Simulation summary

When a neutral Al-on-Ru antisite in RuPtAl2 in P4/mmm (32-atom cell) is calculated with WC, the electronic DOS in a window of about ±0.4 eV centered on the Fermi energy is 0.252 states/eV per atom.